First-principles data

crystal; space group; theory; cell volume per atom [Å³ per atom]
InScO3; P3m1; PBEsol; 11.6